Computed values

Within DFT (r2SCAN), NbMn (space group Pm-3m) is found to have a volume of 14 Å³ per atom.
Sr substituting for Ca (next to 6 Au and 2 Pd) in Ca6PdAu5 (space group C2/m) (1 in 18) was studied in DFT (r2SCAN), where its lattice constant a equals 5.088 Å, its lattice constant b equals 15.28 Å, its lattice constant c equals 7.211 Å, its mean distance from the doped site to its 8 nearest neighbours equals 3.205 Å and its change in volume per atom equals 0.981 %.
Ca5MgSe6 (space group P-62m) was studied in MS1, where its mean electron effective mass equals 0.33 electron masses.
Y2Ir4RhB4 (space group Fmmm) was studied in DFT (r2SCAN), where its formation energy equals -0.8 eV per atom.
Ca substituting for Ti in AlB2-type TiB2 (space group P6/mmm) (1 in 8) was studied in DFT (LDA) (remark: doubtful: it includes the strain energy of another functional's geometry), where its substitution energy equals 4.2 eV.
Within mBEEF, Rb2NaRhCl6 (space group P-3m1) is found to have a mean electron effective mass of 1.60 electron masses.
ordered Sc2In0.5Ga0.5N (space group P-6m2) was studied in DFT-PBEsol, where its formation energy equals -1.3 eV per atom.
Within DFT (LDA), a Co2AgAl3(110) slab (space group P4/mmm) (6.0 Å film) (remark: doubtful: it includes the strain energy of another functional's geometry) is found to have a surface energy of 2.1 J/m².